Computed values

## initially bare Si(100), with buckled dimers (p(2×2)), after adding 13.5 F per nm², one impact of a neutral 15 eV Ar atom, incident along the normal, aimed at a point 0.1 Å from the highest Si atom, on a line that passes 1.30 Å from F 0.8 Å above the top and 1.50 Å from F 0.6 Å above the top, slab at 0 K, depths below the host's highest atom, negative above it
r2SCAN molecular dynamics results
remark: one trajectory, not a mean
depth of the impinging particle after 75.4 fs of simulation time: -2.18 Å
depth of the impinging particle after 96.4 fs of simulation time: -2.76 Å
depth of the impinging particle after 117.4 fs of simulation time: -3.34 Å